ScMoN3 in Ama2, ε_biax = +1.5% in the (100) plane by PBEsol -> energy relative to the unstrained structure 3.430 meV/atom, avg. in-plane stress (+ = tension) 2.775 GPa
La5LiS8 in I-4 by TASK -> CBM effective mass 0.73 m₀
Sr4N2HI in R-3m by PBEsol -> single-crystal elastic constant C33 69.66 GPa, single-crystal elastic constant C44 25.72 GPa, Voigt-Reuss-Hill Poisson ratio ν_VRH 0.230, longitudinal sound speed in the polycrystalline material 4.261 km/s, transverse elastic wave velocity in the polycrystal 2.524 km/s, Debye temperature from elastic wave velocities 294.5 K
ZrNbSiC in P63mc by LDA -> DOS within ~0.2 eV of EF 0.510 states/eV per atom
MgY2ScC in P4/mmm by PET-MAD-S 1.6 (machine-learned potential) -> lowest zone-center optical phonon frequency (negative if imaginary) 130.6 cm⁻¹
ScCuSeTe in R-3m by LDA (remark: doubtful: it includes the strain energy of another functional's geometry) -> formation energy -0.9 eV atom⁻¹
YTlGeI6 in P312 by r²SCAN -> reciprocal of the direction-averaged inverse hole effective mass 2.179 m₀
AgBS2 in I-42d by r²SCAN (remark: doubtful) -> reciprocal of the direction-averaged inverse hole effective mass 0.817 m₀
CsAgSe in P6_3/mmc by r²SCAN -> CBM effective mass 0.11 m₀
CoPt2Ni in P2/m, +2.4% biaxial (001) strain at constant perpendicular cell length by r²SCAN -> DOS within ~0.2 eV of EF 0.532 states/eV per atom, Fermi-surface average of vF 4.977 10⁵ m/s, degree of spin polarisation around EF -34.51 %, largest atomic spin magnetic moment 2.143 μB, energy relative to the unstrained structure 23.57 meV/atom, avg. in-plane stress (+ = tension) 11.01 GPa
ZrNiCuAl in F-43m by r²SCAN (remark: without LO-TO splitting) -> highest Γ-point phonon frequency 280 cm⁻¹
tetragonal copper cadmium germanium selenide, uniaxial [100] strain of -0.8% by AM05 -> volume per atom 24 A^3/atom
Si2Ge3 in Imma by HISS+SOC -> calculated minimum direct band gap 1.200 eV
AlInSi2S6 in Cm by r²SCAN+D3(BJ) -> reciprocal of the direction-averaged inverse hole effective mass 1.050 m₀, ω_max(Γ) of the simulation cell 587.2 cm⁻¹
Ba2LaTaO6 in C2/m, ε_biax = -2% in the (001) plane by r²SCAN+D3(BJ) -> lowest zone-center optical phonon frequency (negative if imaginary) 86.70 cm⁻¹, average electronic part of the relative permittivity 4.346, direction-averaged n(0) 2.085
AuO2F6 in P-1, 4 GPa by SCAN+rVV10 -> magnetic moment 0.1 μB/atom
Sr2Au3Sn in R-3m by vdW-DF2 -> formation energy -0.7 eV atom⁻¹
InGa4Sb5 in Imm2 by r²SCANh -> calculated minimum direct band gap 0.616 eV
BiGaTeO6 in P312 by PBEsol -> static dielectric constant κ 24
Ti2SSe3 in Pm, +3% strain along [100], no Poisson relaxation by HSE06+D3(BJ) -> calculated bandgap 0.0 eV
Hf4CuGeN2 in P-6m2 by PBEsol -> formation energy -1.1 eV atom⁻¹
Ni8Li3Cu in P-3m1 by HSE06 (remark: doubtful) -> volume per atom 11 A^3/atom
In2BNP2 in Cm by vdW-DF2 -> volume per atom 19 A^3/atom
Rb2LiGaF6 in Fm-3m by r²SCAN (remark: without LO-TO splitting) -> highest Γ-point phonon frequency 508 cm⁻¹
NaGaH4 in F-43m by r²SCAN -> formation energy -0.1 eV atom⁻¹
K2BiF6 in P-3m1 by PBEsol -> bulk modulus 25 GPa
LiLuC2O6 in R-3, uniaxial [0001] strain of +0.8% by r²SCAN+D4 -> volume per atom 10 A^3/atom
Cu3AsS4 in I-42m, uniaxial [100] strain of +1% by r²SCAN -> lowest zone-center optical phonon frequency (negative if imaginary) 73.93 cm⁻¹
PtCu2In in I-4m2 by r²SCAN -> resistivity ρ at 300 K 7 micro-ohm cm
In5PSb4 in R3m by PET-OMAD-S (machine-learned potential) -> lowest zone-center optical phonon frequency (negative if imaginary) 26.49 cm⁻¹, mean κ_lat (T = 300 K) 7.269 W m-1 K-1, lattice contribution to the thermal conductivity normal to the c axis at room temperature 7.779 W m-1 K-1, average lattice thermal conductivity of the isotopically pure crystal at room temperature 7.294 W m-1 K-1
K2PbI4 in C2/m by HSE06 -> volume per atom 45 A^3/atom
TaVCSe2 in P3m1, on the lattice of TaNbCSe2 by r²SCAN+D3(BJ) (remark: without LO-TO splitting) -> highest Γ-point phonon frequency 534 cm⁻¹